Simulation summary

HSE06 predicts that AgBiSnS3 in P3m1 has a computed direct gap E_g^dir of 0.97 eV. r²SCAN predicts that magnesium hexafluorosilicate in R-3 (temperature: 300) has a lattice contribution to the thermal conductivity at 300 K, maximized over direction (Boltzmann equation, r2SCAN functional) of 9.49 W m⁻¹ K⁻¹, a direction-averaged phonon thermal conductivity of the isotopically pure crystal at 300 K from the Boltzmann transport equation with r2SCAN of 7.66 W m⁻¹ K⁻¹, a 4-phonon to total scattering rate ratio for heat-carrying modes (phonon BTE, r2SCAN, 300 K) of 27.9 %, a mean free path above which phonons carry half of the heat at 300 K (Boltzmann transport, r²SCAN) of 29.0 nm, a phononic thermal conductivity κ_ph parallel to the crystallographic a axis at 300 K from the BTE at the r2SCAN level of 6.66 W m⁻¹ K⁻¹ and a r2SCAN lattice thermal conductivity κ_L in the b direction at 300 K from the phonon Boltzmann equation of 6.66 W m⁻¹ K⁻¹. r2SCANh gives K2CdGeTeSeS2 in Cm a magnetic moment per atom of 0.00 μB per atom. r²SCAN predicts that Cs2AgNbTe4 in Fddd has a magnetic moment per atom of 0.00 μB per atom. Meep, on r2SCAN with the gap of HSE06 gives Ba4CaTiNb2O12 in Cm a wire-grid PER at 193 nm of 43.1 dB and a transmission of the wire grid at 193 nm of 27 %. HSE06 gives AgCrOF4 in P4/n a computed direct gap E_g^dir of 3.44 eV. r2SCANh gives Bi10Ti12O39 in P3 an E_form of -2.45 eV/atom. r²SCAN gives the ZrNbAl6 (112) surface in P4/mmm a WF of 3.95 eV. r²SCAN predicts that the Sc6Ag5 (011) surface in Immm has a γ_surf of 1.25 J m-2. r2SCANh predicts that InGa7N8 in Cm has an E_form of -0.57 eV/atom. r2SCAN+U predicts that Ba2V3O9 in P2_1 has a computed E_gap of 1.69 eV. r2SCAN+U gives NiPtO2 in Pmna an E_form of -0.85 eV/atom. strained cells' stresses (r2SCAN) predicts that CsNbMoTe4 in Pbcm (temperature: 600, bands: hse06, carriers: holes, doping: 19) has a P-wave modulus M as provided to AMSET of 54 GPa. HSE06 gives Zn3Be2S5 in C2 a computed E_gap of 4.20 eV. r²SCAN predicts that Ni5Si3 in P6_3/mcm has a mass density of 7.05 g/cc, an energy relative to competing phases of 38 meV per atom, a crystal binding energy relative to isolated atoms of 5.14 eV/atom and a Fermi-level density of states of 0.38 per eV per atom. r2SCAN+U predicts that HgNiMn2O6 in R3 has a mean atomic volume of 10.6 Å^3/atom.